{"compound": "the reaction SiH3Cl* → SiH3* + Cl* on Ni/Si-terminated NiSi(010) (axes b < a < c)", "method": "optB88-vdW//rev-vdW-DF2", "remark": "the same calculation in rev-vdW-DF2 missed its lab check", "activation energy from the adsorbed reactant [eV]": 0.27, "apparent activation barrier, referenced to the gas-phase reactant [eV]": -0.57}
{"compound": "the reaction CCCCC* → CCCC* + C* on Mo(321)", "method": "optB88-vdW//rev-vdW-DF2", "remark": "the same calculation in rev-vdW-DF2 missed its lab check", "activation energy from the adsorbed reactant [eV]": 0.73}
{"compound": "decomposition of surface-bound CH₂OH to surface-bound CHOH and hydrogen adatom on Ru(101̄1)", "method": "r2SCAN+rVV10//rev-vdW-DF2", "remark": "the same calculation in rev-vdW-DF2 missed its lab check", "activation energy from the adsorbed reactant [eV]": 0.34}
{"compound": "dissociation of adsorbed CH₃NH into adsorbed CH₃N and H on Si/Ti-terminated C54 TiSi₂(131) (a < b < c setting)", "method": "RPBE//rev-vdW-DF2", "activation energy from the adsorbed reactant [eV]": 1.18}